With LAK on r²SCAN geometries, we obtain for an O atom (bonded to 2 Ga and 1 Zn; 2.65 Å from the defect) at an O vacancy (charge 0; the missing O was bonded to 2 Ga and 2 Zn; nearest metals Ga at 1.3 Å, Zn at 1.8 Å, Zn at 2.0 Å, Ga at 2.4 Å and Ga at 3.2 Å) in amorphous In-Ga-Zn-O (In:Ga:Zn = 1:2:1) (remark: such values missed their lab check; a learned potential made the glass; includes a lasting rearrangement of the glass) a ¹⁷O QCC (C_Q) of 5.36 MHz.
With DFT (r2SCAN), we obtain for an O atom (bonded to 2 In, 1 Ga and 1 Zn; 3.47 Å from the defect) at interstitial H (charge +1; as a hydroxyl; nearest metals Ga at 2.3 Å, In at 2.6 Å, In at 2.7 Å, In at 2.9 Å and In at 2.9 Å) in amorphous In-Ga-Zn-O (In:Ga:Zn = 2:3:1) (remark: such values missed their lab check; a learned potential made the glass) a ¹⁷O QCC (C_Q) of -2.51 MHz and an EFG asymmetry parameter η of 0.45.
With DFT (r2SCAN), we obtain for an O atom (bonded to 1 Ga and 3 Zn; 2.79 Å from the defect) at an O vacancy holding one H (charge -1; as H on metal; the missing O was bonded to 1 In, 1 Ga and 2 Zn; nearest metals Zn at 1.9 Å, Zn at 2.0 Å, Ga at 2.0 Å, In at 2.2 Å and Zn at 2.8 Å) in amorphous In-Ga-Zn-O (In:Ga:Zn = 1:3:6) (remark: such values missed their lab check; a learned potential made the glass; it may ionize in a larger cell; metals trap two of the electrons, and in HSE06 such forms are almost never as stable as charge +1) a ¹⁷O QCC (C_Q) of 3.24 MHz and an EFG asymmetry parameter η of 0.40.
With LAK on r²SCAN geometries, we obtain for an O atom (bonded to 4 Zn at 1.93 to 2.15 Å) (the lower in coupling of 2 such) in amorphous Ga-Zn mixed oxide with a molar Ga-to-Zn ratio of 1:5 (no defects, quench #5) (remark: such values missed their lab check; a learned potential made the glass) a ¹⁷O QCC (C_Q) of -2.95 MHz.